LaOH (F-43m, No. 216); SG4; computed band gap 3.41 eV